First-principles data

a free-standing (110) film of 5 cation layers cut from polar orthorhombic (Pmn21) HfO2, indexed on a 3.4 × 5.1 × 3.8 Å cell, with 2 × (O replaced by 2 F) on each face per 47 Å² cell by one-shot HSE06 on r2SCAN+rVV10 orbitals and geometries (remark: not checked against measurements; the k-mesh can miss a band edge) → ionisation energy (mean of both faces) 9.49 eV, electron affinity (mean of both faces) 3.76 eV, calculated band gap (counting any surface states) 5.7 eV
a free-standing (001) film of 6 cation layers cut from monoclinic (P21/c) Hf0.5Zr0.5O2, Hf and Zr in alternate planes, with 1 × (O replaced by NH) on each face per 27 Å² cell by r2SCAN+rVV10 (remark: not checked against measurements; sensitive to the arrangement of H; the k-mesh can miss a band edge) → ionisation energy (face with the higher vacuum level) 5.55 eV, ionisation energy (face with the lower vacuum level) 5.42 eV, electron affinity (face with the higher vacuum level) 2.52 eV, electron affinity (face with the lower vacuum level) 2.39 eV, calculated band gap (counting any surface states) 3.0 eV
free-standing (100) slab of cubic (Fm-3m) ZrO₂ with 2 cation layers, adsorbate-free, no symmetry breaking allowed by one-shot HSE06 on r2SCAN+rVV10 orbitals and geometries (remark: not checked against measurements; keeps its phase only while its symmetry is held; the k-mesh can miss a band edge) → ionisation energy (mean of both faces) 8.03 eV, electron affinity (mean of both faces) 5.55 eV, calculated band gap (counting any surface states) 2.5 eV
a free-standing (001) film of 6 cation layers cut from β (C2/m) Ga2O3, indexed on a 12.2 × 3.0 × 5.8 Å cell, 2×1 cell, with 2 HCl taken up on each face per 37 Å² cell by r2SCAN+rVV10 (remark: the same calculation in HSE06 missed its lab check; sensitive to the arrangement of H; the k-mesh can miss a band edge) → ionisation energy (from the bulk band edge, mean of both faces) 8.11 eV